Computed values

formula, space group, system, theory, "S (n-type, 10²¹ cm⁻³, 600 K, constant τ) [μV K⁻¹]", thermopower at 600 K for hole doping of 10²¹ cm⁻³ within the constant scattering time approximation [μV K⁻¹]
Tl2SeCl6, "Fm-3m, No. 225", "temperature: 600, doping: 21", a constant relaxation time in r2SCAN with spin-orbit coupling, -79, 200
1T-Sc2CCl2, P-3m1, "temperature: 600, doping: 21", a constant relaxation time in r2SCAN with spin-orbit coupling, -101, 159